Calculated properties

- body-centered cubic K, (001) biaxial strain, ε∥ = +2%, ε⊥ = 0: AM05 density of states within about 0.2 eV of the Fermi level 0.768 states/eV per atom, mean Fermi velocity 8.216 10⁵ m/s, energy relative to the unstrained cell 1.125 meV/atom, mean in-plane stress, positive in tension 0.137 GPa
- ZrMoN (P4/nmm, #129), pressure: 16 GPa: DFT (r2SCAN) change in volume -5.436 %
- PdSi2 (Fm-3m, #225): r²SCAN+rVV10 density of states within about 0.4 eV of the Fermi level 0.271 states/eV per atom
- HfInS (P4/nmm, #129): DFT-PBEsol volume 19.4 Å³ per atom